Calculated properties

1. aluminum nitride (AlN): GGA-PBE CBM effective mass 0.29 m_e
2. LiZrPt₂ (Fm3̄m, #225), at a pressure of 2 GPa: PET-MAD-S 1.6 (machine-learned potential) mean atomic volume 16 Å^3/atom
3. silver orthovanadate (Ag₃VO₄) (C2/c, #15): r²SCAN calculated gap between occupied and unoccupied bands at the sampled k-points (may overestimate the band gap, reported as 0 below 0.1 eV) 1.28 eV
4. Pb₂HfNbO₆ (Fm3̄m, #225): DFT-LDA density of states within about 0.2 eV of the Fermi energy 0.419 states/eV per atom